gaseous V(SH)4, name: tetrakis(sulfanyl)vanadium by ωB97M-V//ωB97X-D3(BJ) → contribution of vanadium 3d atomic orbitals to the molecular orbital holding the excess electron in the relaxed anion 74 %, contribution of sulfur 3p atomic orbitals to the molecular orbital holding the excess electron in the relaxed anion 22 %, r$_{rms}$ of the extra electron's orbital in the relaxed anion 1.5 Å